{"compound": "NaBaAs", "space_group": "F-43m", "method": "PBEsol", "atomic volume [Å^3/atom]": 33.8}